DFT results

Crystal & Case & Method & Breaking C-H bond distance at the TS [Å] & Transition-state imaginary-mode wavenumber with immobile slab atoms, sign dropped [cm-1] & net Bader charge of the adsorbate at the transition state [e] & E_ZPE(TS) − E_ZPE(IS) [eV] \\
\hline
surface reaction cyclo[CH2CH2CH2CHCH2CH2CHCH](ads) → cod(ads) + H(ads) on Ir(100) & cod: 1,5-cyclooctadiene & rev-vdW-DF2 & 1.45 & 704 & -0.04 & -0.10 \\
reaction chd* → cyclo[CH2CHCHCHCHCH]* + H* on Ru(0001) precovered with 1.3 dmpd per nm² & 1.59 nm² cell, chd: 1,3-cyclohexadiene, dmpd: 2,4-dimethylpentadienyl & rev-vdW-DF2 & 1.34 & 257 & -0.46 & -0.11 \\